GGA-PBEsol run on Zr2TaCN (C2) finished: lowest optical phonon at the zone centre (negative if imaginary) = 130.1 cm⁻¹, electron-phonon coupling constant λ = 0.289, electrons' mean free path at 300 K = 6.951 nm
PET-OMAD-S (machine-learned potential) run on hexagonal AlAuZr (P6₃/mmc) finished: lowest optical phonon at the zone centre (negative if imaginary) = -56.80 cm⁻¹